Zn₃Mg₂SeS₄ in I4̄m2 | r2SCAN+rVV10 | cell volume per atom: 21 Å³/atom